DFT results

Formula; Symmetry; System; Method; Remark; Result
Os4ZnGa6Si; P2; (12-1) surface; r2SCAN; may be polar; E_surf 1.8 J m-2
AgCrO₄; Pnma; -; r²SCAN+U; -; "density 4.38 g/cm3; energy above the convex hull of competing phases 18 meV atom⁻¹"
Cs₂LiY₃Se₆; P321; -; r²SCAN+rVV10; -; "shear elastic modulus 18 GPa; E 44 GPa"
BiBeO(PO4); P31; -; HSE06; -; "computed minimum direct energy gap 5.39 eV; computed band gap with SOC 4.39 eV"